Relaxed structures from a DFT study of SiHCH3 adsorbed on Si-terminated HfSi(210) (axes b < c < a)

They can include metastable forms and reference structures, such as a clean host or a free molecule. Learned potentials proposed many of the starting structures, and made any amorphous part.

A slab (CH4Hf24Si25), relaxed in rev-vdW-DF2 with the first 20 atoms held:
54
Lattice="11.48 0 0 -4.7718 9.3161 0 0 0 22.5" pbc="T T F"
Si 0.788 1.233 6
Si 4.815 4.577 6
Si -1.598 5.891 6
Si 2.429 9.235 6
Hf 9.566 1.217 6.156
Hf 3.223 2.393 6.156
Hf 7.18 5.875 6.156
Hf 0.837 7.051 6.156
Hf 6.514 2.595 6.669
Hf 0.172 3.771 6.669
Hf 4.129 7.253 6.669
Hf -2.214 8.428 6.669
Si 4.923 0.411 6.825
Si 8.95 3.754 6.825
Si 2.537 5.069 6.825
Si 6.564 8.412 6.825
Si 2.329 3.303 8.543
Si 7.395 4.618 8.543
Si -0.057 7.961 8.543
Si 5.009 9.276 8.543
Hf 2.297 9.272 8.746
Hf 0.739 1.103 8.754
Hf 4.685 4.614 8.759
Hf -1.646 5.764 8.759
Hf 4.027 1.335 9.242
Hf 9.175 2.491 9.238
Hf 1.642 5.995 9.244
Si 6.451 2.525 9.349
Si 0.076 3.758 9.348
Hf 6.799 7.158 9.273
Si 4.064 7.179 9.355
Si -2.3 8.42 9.367
Hf 2.242 3.344 11.185
Hf 7.4 4.497 11.18
Hf -0.133 7.997 11.187
Hf 4.975 9.185 11.217
Si -0.149 2.102 11.274
Si 4.958 3.324 11.35
Si -2.494 6.726 11.32
Si 2.556 7.975 11.342
Hf 6.749 1.245 11.621
Hf -0.796 4.735 11.632
Hf 4.333 5.898 11.629
Hf 1.595 0.094 11.699
Si 6.696 7.067 12.046
Si 4.007 1.194 12.056
Si 9.046 2.557 12.052
Si 1.598 5.849 12.069
Si 6.244 8.884 13.513
H 1.025 0.222 13.641
C 6.06 8.432 15.341
H 5.123 7.881 15.497
H 6.904 7.828 15.699
H 10.788 0.043 15.933

A slab (CH4Hf24Si25), relaxed in rev-vdW-DF2 with the first 20 atoms held:
54
Lattice="11.48 0 0 -4.7718 9.3161 0 0 0 22.5" pbc="T T F"
Si 0.788 1.233 6
Si 4.815 4.577 6
Si -1.598 5.891 6
Si 2.429 9.235 6
Hf 9.566 1.217 6.156
Hf 3.223 2.393 6.156
Hf 7.18 5.875 6.156
Hf 0.837 7.051 6.156
Hf 6.514 2.595 6.669
Hf 0.172 3.771 6.669
Hf 4.129 7.253 6.669
Hf -2.214 8.428 6.669
Si 4.923 0.411 6.825
Si 8.95 3.754 6.825
Si 2.537 5.069 6.825
Si 6.564 8.412 6.825
Si 2.329 3.303 8.543
Si 7.395 4.618 8.543
Si -0.057 7.961 8.543
Si 5.009 9.276 8.543
Hf 0.74 1.101 8.76
Hf 4.691 4.613 8.751
Hf -1.637 5.759 8.752
Hf 2.297 9.272 8.761
Hf 4.025 1.355 9.227
Hf 9.18 2.487 9.249
Hf 6.79 7.147 9.241
Hf 1.637 5.993 9.264
Si -2.302 8.415 9.348
Si 6.456 2.524 9.361
Si 0.08 3.748 9.37
Si 4.06 7.184 9.358
Hf 2.267 3.273 11.165
Hf 7.387 4.525 11.187
Hf -0.155 7.998 11.211
Hf 4.995 9.182 11.189
Si 4.968 3.311 11.339
Si -2.545 6.728 11.266
Si 2.587 7.967 11.346
Si -0.147 2.072 11.351
Hf 1.602 0.092 11.627
Hf 6.753 1.232 11.63
Hf 4.425 5.901 11.614
Hf -0.775 4.759 11.72
Si 4.005 1.191 12.055
Si 9.042 2.541 12.068
Si 1.762 5.74 12.059
Si 6.692 7.212 12.07
Si 0.12 6.74 13.526
H -0.772 5.405 13.688
C 0.77 6.88 15.298
H 1.598 7.603 15.317
H 1.125 5.913 15.681
H -0.029 7.254 15.955

A slab (CH4Hf24Si25), relaxed in rev-vdW-DF2 with the first 20 atoms held:
54
Lattice="11.48 0 0 -4.7718 9.3161 0 0 0 22.5" pbc="T T F"
Si 0.788 1.233 6
Si 4.815 4.577 6
Si -1.598 5.891 6
Si 2.429 9.235 6
Hf 9.566 1.217 6.156
Hf 3.223 2.393 6.156
Hf 7.18 5.875 6.156
Hf 0.837 7.051 6.156
Hf 6.514 2.595 6.669
Hf 0.172 3.771 6.669
Hf 4.129 7.253 6.669
Hf -2.214 8.428 6.669
Si 4.923 0.411 6.825
Si 8.95 3.754 6.825
Si 2.537 5.069 6.825
Si 6.564 8.412 6.825
Si 2.329 3.303 8.543
Si 7.395 4.618 8.543
Si -0.057 7.961 8.543
Si 5.009 9.276 8.543
Hf 2.303 9.267 8.745
Hf 0.733 1.109 8.75
Hf 4.685 4.625 8.759
Hf -1.652 5.769 8.76
Hf 4.029 1.33 9.234
Hf 9.182 2.474 9.242
Hf 1.64 5.994 9.247
Hf 6.793 7.154 9.24
Si 0.071 3.759 9.348
Si -2.312 8.416 9.346
Si 6.459 2.521 9.372
Si 4.063 7.186 9.368
Hf 2.202 3.329 11.182
Si 4.868 3.296 11.238
Hf 7.347 4.543 11.225
Hf -0.156 7.995 11.179
Hf 4.966 9.202 11.189
Si -0.156 2.075 11.329
Si -2.543 6.742 11.358
Si 2.551 7.97 11.356
Hf 1.566 0.082 11.615
Hf -0.803 4.739 11.633
Hf 4.36 5.89 11.639
Hf 6.727 1.243 11.687
Si 3.939 1.168 12.039
Si 9.074 2.539 12.049
Si 6.634 7.244 12.03
Si 1.602 5.842 12.072
Si 6.258 3.526 13.319
H 6.537 1.925 13.575
H 4.327 2.958 14.833
C 5.12 3.72 14.822
H 4.663 4.721 14.842
H 5.729 3.611 15.735

A slab (CH4Hf24Si25), relaxed in rev-vdW-DF2 with the first 20 atoms held:
54
Lattice="11.48 0 0 -4.7718 9.3161 0 0 0 22.5" pbc="T T F"
Si 0.788 1.233 6
Si 4.815 4.577 6
Si -1.598 5.891 6
Si 2.429 9.235 6
Hf 9.566 1.217 6.156
Hf 3.223 2.393 6.156
Hf 7.18 5.875 6.156
Hf 0.837 7.051 6.156
Hf 6.514 2.595 6.669
Hf 0.172 3.771 6.669
Hf 4.129 7.253 6.669
Hf -2.214 8.428 6.669
Si 4.923 0.411 6.825
Si 8.95 3.754 6.825
Si 2.537 5.069 6.825
Si 6.564 8.412 6.825
Si 2.329 3.303 8.543
Si 7.395 4.618 8.543
Si -0.057 7.961 8.543
Si 5.009 9.276 8.543
Hf 4.689 4.612 8.749
Hf 0.74 1.104 8.764
Hf -1.637 5.76 8.758
Hf 2.297 9.27 8.759
Hf 4.025 1.355 9.226
Hf 9.181 2.488 9.249
Hf 6.791 7.145 9.245
Hf 1.637 5.992 9.257
Si 6.455 2.523 9.358
Si 0.079 3.751 9.376
Si 4.061 7.183 9.356
Si -2.3 8.415 9.35
Hf 2.263 3.28 11.167
Hf 7.381 4.523 11.18
Hf -0.155 7.996 11.214
Hf 4.999 9.181 11.188
Si 4.964 3.313 11.338
Si -2.542 6.72 11.281
Si 2.584 7.97 11.346
Si -0.144 2.074 11.364
Hf 1.604 0.089 11.63
Hf 6.747 1.231 11.629
Hf 4.419 5.901 11.613
Hf -0.761 4.766 11.732
Si 9.037 2.529 12.046
Si 1.751 5.746 12.043
Si 4.002 1.196 12.053
Si 6.692 7.207 12.073
Si 0.139 6.815 13.574
H -1.631 4.693 13.789
C -0.934 5.374 14.349
H 1.109 6.999 14.712
H -0.309 4.73 14.982
H -1.656 5.908 14.99

A slab (CH4Hf24Si25), relaxed in rev-vdW-DF2 with the first 20 atoms held:
54
Lattice="11.48 0 0 -4.7718 9.3161 0 0 0 22.5" pbc="T T F"
Si 0.788 1.233 6
Si 4.815 4.577 6
Si -1.598 5.891 6
Si 2.429 9.235 6
Hf 9.566 1.217 6.156
Hf 3.223 2.393 6.156
Hf 7.18 5.875 6.156
Hf 0.837 7.051 6.156
Hf 6.514 2.595 6.669
Hf 0.172 3.771 6.669
Hf 4.129 7.253 6.669
Hf -2.214 8.428 6.669
Si 4.923 0.411 6.825
Si 8.95 3.754 6.825
Si 2.537 5.069 6.825
Si 6.564 8.412 6.825
Si 2.329 3.303 8.543
Si 7.395 4.618 8.543
Si -0.057 7.961 8.543
Si 5.009 9.276 8.543
Hf -1.641 5.761 8.747
Hf 0.749 1.099 8.761
Hf 4.689 4.613 8.753
Hf 2.298 9.273 8.752
Hf 4.027 1.341 9.243
Hf 9.177 2.478 9.239
Hf 6.797 7.147 9.242
Hf 1.636 5.993 9.265
Si 6.453 2.524 9.353
Si 0.079 3.752 9.366
Si 4.064 7.183 9.356
Si -2.296 8.406 9.353
Hf 2.256 3.298 11.176
Hf 7.388 4.522 11.181
Hf 5.011 9.182 11.184
Si 4.967 3.319 11.344
Si -2.532 6.726 11.303
Hf -0.136 7.991 11.263
Si 2.606 7.987 11.321
Si -0.139 2.067 11.352
Hf 1.61 0.09 11.62
Hf 6.756 1.242 11.619
Hf 4.419 5.907 11.617
Hf -0.789 4.732 11.717
Si 1.733 5.798 12.045
Si 3.999 1.213 12.059
Si 9.049 2.527 12.059
Si 6.692 7.205 12.065
H -0.21 7.948 13.298
Si -0.005 6.388 13.622
C 0.787 6.612 15.333
H 1.583 7.369 15.308
H 1.205 5.658 15.683
H 0.017 6.935 16.051
